With r2SCAN+rVV10//rev-vdW-DF2, we obtain for Ga(CH3COCHCOCH3)3 in solid form (molecular solid in P21/c, primitive cell of 4 formula units, assumed to pack like the corresponding aluminum compound) (remark: the same calculation in rev-vdW-DF2 missed its lab check on differences between like compounds) a vibrationless sublimation energy Δ_subE at 0 K of 150.7 kJ mol⁻¹ and a Δ_subH at 298 K of 145.5 kJ mol⁻¹.

With r2SCAN+rVV10//rev-vdW-DF2, we obtain for the solid phase of SiF4 (molecular solid of I-43m symmetry, primitive cell containing 1 formula unit, packing assumed from the corresponding germanium compound) (remark: the same calculation in rev-vdW-DF2 missed its lab check on differences between like compounds) a vibrationless sublimation energy Δ_subE at 0 K of 42.0 kJ mol⁻¹ and a Δ_subH at 298 K of 37.2 kJ mol⁻¹.

Calculations on the sublimation Ir2(cod)2(OEt)2(s) → Ir2(cod)2(OEt)2(g) (molecular crystal, space group P2/c, 2 formula units per primitive cell) with r2SCAN-D4//rev-vdW-DF2 (remark: the same calculation in rev-vdW-DF2 missed its lab check on differences between like compounds) yield a vibrationless sublimation energy Δ_subE at 0 K of 140.0 kJ mol⁻¹, an approximate solid-to-gas enthalpy change at 298 K (static energy change − 2RT) of 135.0 kJ mol⁻¹ and a D4 vdW part of the vibrationless sublimation energy of 97.4 kJ mol⁻¹.

Calculations on solid Ti(mmp)2(OtBu)2 (molecular crystal, space group P212121, 4 formula units per primitive cell, hypothetical packing copied from the Hf analogue, an ordered model of a disordered crystal) with r2SCAN+rVV10//rev-vdW-DF2 (remark: the same calculation in rev-vdW-DF2 missed its lab check on differences between like compounds) yield a vibrationless sublimation energy Δ_subE at 0 K of 125.5 kJ mol⁻¹ and an approximate solid-to-gas enthalpy change at 298 K (static energy change − 2RT) of 120.5 kJ mol⁻¹.

Calculations on solid Ga(C5H13N3)H3 (C5H13N3 has SMILES CN(C)C(=N)N(C)C) (molecular crystal, space group P21/c, 4 formula units per primitive cell) with rev-vdW-DF2 (remark: this method missed its lab check on differences between like compounds; this functional's sublimation energies depend on the pseudopotentials) yield a vibrationless sublimation energy Δ_subE at 0 K of 108.7 kJ mol⁻¹, an approximate solid-to-gas enthalpy change at 298 K (static energy change − 2RT) of 103.7 kJ mol⁻¹, a negative of the intermolecular contribution to the lattice energy (−U_inter) of 116.5 kJ mol⁻¹ and a ΔE_relax (isolated molecule, crystal geometry → optimized geometry) of -7.9 kJ mol⁻¹.

Calculations on solid Nb(C5H4tBu)2Cl2 (molecular crystal, space group P212121, 4 formula units per primitive cell) with PBE0-D4//rev-vdW-DF2 (remark: the same calculation in rev-vdW-DF2 missed its lab check on differences between like compounds) yield a vibrationless sublimation energy Δ_subE at 0 K of 138.0 kJ mol⁻¹, an approximate solid-to-gas enthalpy change at 298 K (static energy change − 2RT) of 133.0 kJ mol⁻¹ and a D4 vdW part of the vibrationless sublimation energy of 120.0 kJ mol⁻¹.

With r2SCAN+rVV10//rev-vdW-DF2, we obtain for solid Co(C13H15)2 (C13H15 has SMILES CC(C)(C)[c-]1ccc2ccccc21) (P21/c molecular crystal with 2 formula units in the primitive unit cell) (remark: the same calculation in rev-vdW-DF2 missed its lab check on differences between like compounds) a vibrationless sublimation energy Δ_subE at 0 K of 146.7 kJ mol⁻¹ and an approximate solid-to-gas enthalpy change at 298 K (static energy change − 2RT) of 141.7 kJ mol⁻¹.

Calculations on solid Pd(C8H8F6NO2)2 (C8H8F6NO2 has SMILES COCCN=C(C=C([O-])C(F)(F)F)C(F)(F)F) (molecular crystal, space group P-1, 2 formula units per primitive cell, an ordered model of a disordered crystal) with rev-vdW-DF2 (remark: this method missed its lab check on differences between like compounds; this functional's sublimation energies depend on the pseudopotentials) yield a vibrationless sublimation energy Δ_subE at 0 K of 139.7 kJ mol⁻¹, an approximate solid-to-gas enthalpy change at 298 K (static energy change − 2RT) of 134.7 kJ mol⁻¹, a negative of the intermolecular contribution to the lattice energy (−U_inter) of 150.1 kJ mol⁻¹ and a ΔE_relax (isolated molecule, crystal geometry → optimized geometry) of -10.4 kJ mol⁻¹.

With PBE0-D4//rev-vdW-DF2, we obtain for the sublimation 1/2 In2(C8H18As)2(Et)4(s) → InAsC12H28(g) (C8H18As has SMILES CC(C)(C)[As-]C(C)(C)C) (molecular crystal, space group P2/c, 2 formula units per primitive cell) (remark: the same calculation in rev-vdW-DF2 missed its lab check on differences between like compounds) a vibrationless sublimation energy Δ_subE at 0 K of 164.8 kJ mol⁻¹ and an approximate solid-to-gas enthalpy change at 298 K (static energy change − 2RT) of 159.9 kJ mol⁻¹.

Calculations on solid Ta(tBu-amd)2(NtBu)F (type: molecular crystal, space group: P21/c, Z (primitive): 4, model: ordered (actual crystal disordered)) with PBE0-D4//rev-vdW-DF2 (remark: the same calculation in rev-vdW-DF2 missed its lab check on differences between like compounds) yield a vibrationless sublimation energy Δ_subE at 0 K of 116.4 kJ mol⁻¹, an approximate solid-to-gas enthalpy change at 298 K (static energy change − 2RT) of 111.4 kJ mol⁻¹ and a D4 vdW part of the vibrationless sublimation energy of 128.9 kJ mol⁻¹.

With rev-vdW-DF2, we obtain for solid W(C6H9)(C5H5)(CO)2 (C6H9 has SMILES C1=CCCC[CH-]1) (molecular solid in P21/c, primitive cell of 4 formula units, assumed to pack like the corresponding chromium compound) (remark: this method missed its lab check on differences between like compounds; this functional's sublimation energies depend on the pseudopotentials) a vibrationless sublimation energy Δ_subE at 0 K of 113.7 kJ mol⁻¹, an approximate solid-to-gas enthalpy change at 298 K (static energy change − 2RT) of 108.8 kJ mol⁻¹, a negative of the intermolecular contribution to the lattice energy (−U_inter) of 115.5 kJ mol⁻¹ and a ΔE_relax (isolated molecule, crystal geometry → optimized geometry) of -1.7 kJ mol⁻¹.

Calculations on solid Hf(C14H20NSi2)(NMe2) (C14H20NSi2 has SMILES C[Si](C)([N-][Si](C)(C)[c-]1cccc1)[c-]1cccc1) (molecular crystal, space group P21/c, 4 formula units per primitive cell, hypothetical packing copied from the Zr analogue) with r2SCAN-D4//rev-vdW-DF2 (remark: the same calculation in rev-vdW-DF2 missed its lab check on differences between like compounds) yield a vibrationless sublimation energy Δ_subE at 0 K of 104.9 kJ mol⁻¹, an approximate solid-to-gas enthalpy change at 298 K (static energy change − 2RT) of 100.0 kJ mol⁻¹ and a D4 vdW part of the vibrationless sublimation energy of 72.2 kJ mol⁻¹.